Simulation summary

[r²SCAN] Ba₂SnGe₃ (Fmmm, orthorhombic): ε_1 at 633 nm = 1.4, dielectric loss factor ε″ at 633 nm wavelength = 9.6
[r²SCAN+rVV10] Cd₂Sn₂SbP₃ (C2, monoclinic), 121Sb Mössbauer spectrum: δ(Sb) relative to InSb = 0.06 mm/s, Mössbauer quadrupole coupling of antimony = 11.67 mm/s, Sb-site V_zz = -26.6 ×10²¹ V/m², quadrupole asymmetry parameter for antimony = 0.65
[r²SCAN] Mg₂PdZn₅ (I4/mmm, tetragonal): unscreened Drude plasma frequency ħω_p = 7.88 eV, smallest principal Drude plasma energy ħω_p = 7.45 eV, lowest plasmon frequency = 12.27 eV, plasmonic quality factor −ε_1/ε_2 at 633 nm = 1.4, opaque-surface solar absorptance α_sol = 18 %, visible light transmittance of a 10 nm film = 20 %
[r²SCAN] Y₄InCBi (Cmcm, orthorhombic): ε_1 at 633 nm = 3.2, dielectric loss factor ε″ at 633 nm wavelength = 15
[r²SCAN+rVV10] Ga₄Bi₃As (P4̄3m, cubic): CIELAB lightness = 70, CIELAB red-green coordinate a* = 0.00, CIE b* = -1, CIELAB chroma = 1
[r²SCAN] Ce₂CoIn₈ (P4/mmm, tetragonal): free-carrier plasma frequency = 3.02 eV, RMS Fermi velocity = 4.13 ×10⁵ m/s, λ × ρ_0 = 24.2 ×10⁻¹⁶ Ω m², smallest principal plasma frequency = 2.22 eV, ω_p,max = 3.34 eV, figure of merit ρλ along the optimal transport axis = 20.4 ×10⁻¹⁶ Ω m²
[r²SCAN] F-Sm₂Si₂O₇: shear modulus of elasticity = 42.3 GPa, Young's modulus = 110 GPa, Poisson coefficient = 0.30, density = 5.24 g/cc, bulk modulus = 83.7 GPa, universal anisotropic index = 2.0 [expt.: density 5.1 g/cm³ (type F (triclinic), powder, 293 K, pycnometer)]
[r²SCAN+U] Ce₆TaO₁₂ (R3̄, rhombohedral): nearest-neighbour bond length d(Ta–O) = 2.02 Å, nearest-neighbour bond length d(Ce–O) = 2.28 Å
[r²SCAN+rVV10 shifted to the HSE06 gap] C₁₃H₈N₄O (P1̄, triclinic): refractive index for 589 nm light polarised at an angle of 46° to the b-axis = 1.59, refractive index at 589 nm at 32° to the c axis = 1.93, n (λ = 589 nm, E at 29° to a) = 1.99
[r²SCAN] Np₂ClF₅ (Immm, orthorhombic): E_hull = 33 meV atom⁻¹, cohesive energy E_c = 5.70 eV atom⁻¹, density = 7.48 g/cc, heat of formation with spin-orbit effects included = -3.835 eV atom⁻¹
[r²SCAN+U] Cd₄CrPaO₈ (R3m, rhombohedral): mean combined spin moment of each Cr atom and the polarization it induces = 3 μ_B
[r²SCAN] AcOCl (P4/nmm): C11 = 131 GPa, C12 = 43.9 GPa, C13 = 51.4 GPa, C33 = 92.1 GPa, C44 = 29.1 GPa, C66 = 52.2 GPa